PBEsol on HSE06 geometries run on amorphous Al2O3 on amorphous InGaZnO4, O vacancy with added S (charge +2; 5.6 Å into the amorphous Al2O3 from the interface; nearest its centre are S at 0.0 Å, O at 1.6 Å and Al at 2.3 Å) in a stack (remark: atoms' shifts narrowly missed their lab check; one small model of the interface; includes a wider rearrangement of the stack) finished: initial-state Al 2p XPS shift produced by the defect at a single atomic site 3.1 Å from its center = 0.63 eV, defect-induced O 1s core-level binding energy shift (initial-state approximation, mean of 2 atoms at 3.2 Å from the defect centre, lower-valued of 2 groups there) = 0.57 eV, defect-induced ΔEB(O 1s) (initial state, one atom 3.2 Å from the defect center, higher of 2 distinct values there) = 1.01 eV, defect-induced ΔEB(Al 2p) (initial state, one atom 3.2 Å from the defect center, lower of 2 distinct values there) = 0.61 eV, defect-induced ΔEB(Al 2p) (initial state, one atom 3.2 Å from the defect center, higher of 2 distinct values there) = 0.67 eV, initial-state O 1s BE shift due to the defect for the atom with the 3rd highest of 3 distinct values 3.3 Å from its center = 0.50 eV
PBEsol on HSE06 geometries run on a-Al2O3 on a-In3GaZn2O8, O vacancy with added H (charge +3; 0.9 Å into the amorphous In3GaZn2O8 from the interface; nearest its centre are H at 0.0 Å, O at 1.0 Å and O at 1.6 Å) in a stack (remark: atoms' shifts narrowly missed their lab check; one small model of the interface; includes a wider rearrangement of the stack; atoms move off their sites; the passivant doesn't stay bonded at the defect) finished: initial-state Al 2p XPS shift produced by the defect at a single atomic site 2.7 Å from its center = 1.63 eV, initial-state O 1s XPS shift produced by the defect at a single atomic site 2.7 Å from its center = 0.65 eV, initial-state In 3d XPS shift produced by the defect at a single atomic site 2.8 Å from its center = 1.35 eV, initial-state O 1s XPS shift produced by the defect at a single atomic site 2.8 Å from its center = -0.23 eV, initial-state O 1s XPS shift produced by the defect at a single atomic site 3.1 Å from its center = 1.12 eV, defect-induced ΔEB(Al 2p) (initial state, one atom 3.2 Å from the defect center, lower of 2 distinct values there) = 0.23 eV
PBEsol on HSE06 geometries run on Si3N4/Al0.25Ga0.75N stack with interfaces on the polar Al0.25Ga0.75N faces, interstitial H (charge -1; 4.6 Å into the Al0.25Ga0.75N from the interface at the N face (000-1) of Al0.25Ga0.75N; nearest its centre are H at 0.0 Å, Al at 1.8 Å and Al at 1.8 Å) in a stack (remark: atoms' shifts narrowly missed their lab check; one small model of the interface) finished: defect-induced Al 2p core-level binding energy shift (initial-state approximation, mean of 2 atoms at 1.8 Å from the defect centre, lower-valued of 2 groups there) = -0.56 eV, defect-induced ΔEB(Al 2p) (initial state, one atom 1.8 Å from the defect center, higher of 2 distinct values there) = -0.50 eV, initial-state N 1s CLS due to the defect, average of 2 atoms at r = 2.3 Å from the defect center, the 3rd highest of 3 sets at that distance = -0.75 eV, defect-induced N 1s core-level binding energy shift (initial-state approximation, single atom at 2.3 Å from the defect centre, 2nd highest in value of 3 groups there) = -0.70 eV, initial-state N 1s binding-energy shift caused by the defect (mean over 3 atoms 2.3 Å from the defect's centre, the highest in value of 3 sorts there) = -0.47 eV, initial-state Al 2p XPS shift produced by the defect at a single atomic site 2.6 Å from its center = -0.34 eV
PBEsol on HSE06 geometries run on amorphous Al2O3 on the (-201) surface of β-Ga2O3, O vacancy (charge 0; 1.0 Å into the amorphous Al2O3 from the interface; nearest its centre are Al at 1.4 Å, Al at 1.7 Å and Al at 1.9 Å) in a stack (remark: atoms' shifts narrowly missed their lab check; one small model of the interface; the glass has partly ordered) finished: initial-state Al 2p XPS shift produced by the defect at a single atomic site 1.4 Å from its center = 0.06 eV, initial-state Al 2p XPS shift produced by the defect at a single atomic site 1.7 Å from its center = 0.14 eV, initial-state Al 2p XPS shift produced by the defect at a single atomic site 1.9 Å from its center = 0.34 eV, defect-induced ΔEB(O 1s) (initial state, one atom 2.5 Å from the defect center, lower of 2 distinct values there) = 0.04 eV, defect-induced ΔEB(O 1s) (initial state, one atom 2.5 Å from the defect center, higher of 2 distinct values there) = 0.33 eV, defect-induced ΔEB(O 1s) (initial state, one atom 2.6 Å from the defect center, lower of 2 distinct values there) = 0.10 eV
PBEsol on HSE06 geometries run on a-HfO2 on a-Al2O3, O vacancy (charge 0; 0.1 Å into the amorphous Al2O3 from the interface; nearest its centre are Al at 1.4 Å, Hf at 2.1 Å and Al at 2.1 Å) in a stack (remark: atoms' shifts narrowly missed their lab check; one small model of the interface; a lower structure may be missing) finished: initial-state Al 2p XPS shift produced by the defect at a single atomic site 1.4 Å from its center = -0.20 eV, initial-state Hf 4f XPS shift produced by the defect at a single atomic site 2.1 Å from its center = 0.05 eV, initial-state Al 2p XPS shift produced by the defect at a single atomic site 2.1 Å from its center = 0.00 eV, initial-state O 1s XPS shift produced by the defect at a single atomic site 2.3 Å from its center = -0.02 eV, mean initial-state O 1s core-level shift (CLS) in binding energy due to the defect for 2 atoms at 2.5 Å from its centre = 0.17 eV, initial-state O 1s XPS shift produced by the defect at a single atomic site 2.7 Å from its center = 0.13 eV
PBEsol on HSE06+D3(BJ) geometries run on monolayer MoS2 capped with amorphous Al2O3, S on O's site (charge 0; 1.0 Å into the amorphous Al2O3 from the interface; nearest its centre are S at 0.0 Å, Al at 2.2 Å and Al at 2.3 Å) in a stack (remark: atoms' shifts narrowly missed their lab check; one small model of the interface) finished: initial-state Al 2p XPS shift produced by the defect at a single atomic site 2.2 Å from its center = 0.05 eV, initial-state Al 2p XPS shift produced by the defect at a single atomic site 2.3 Å from its center = 0.15 eV, initial-state Al 2p XPS shift produced by the defect at a single atomic site 2.4 Å from its center = -0.01 eV, initial-state O 1s XPS shift produced by the defect at a single atomic site 2.8 Å from its center = 0.00 eV, defect-induced ΔEB(O 1s) (initial state, one atom 3.1 Å from the defect center, lower of 2 distinct values there) = -0.21 eV, defect-induced ΔEB(O 1s) (initial state, one atom 3.1 Å from the defect center, higher of 2 distinct values there) = 0.08 eV
PBEsol on r2SCAN geometries run on Mo(110)/a-Al2O3/Mo(110) stack with 6.2 extra O atoms per nm², O vacancy (3.7 Å into the amorphous Al2O3 from the electrode's outer plane; nearest its centre are Al at 1.7 Å, Al at 1.8 Å and Al at 1.9 Å) in a stack (remark: atoms' shifts narrowly missed their lab check; one small model of the interface; the stack has a lower, rebuilt form) finished: initial-state Al 2p XPS shift produced by the defect at a single atomic site 3.2 Å from its center = -0.02 eV, initial-state O 1s XPS shift produced by the defect at a single atomic site 3.4 Å from its center = 0.03 eV, initial-state Al 2p XPS shift produced by the defect at a single atomic site 3.7 Å from its center = 0.00 eV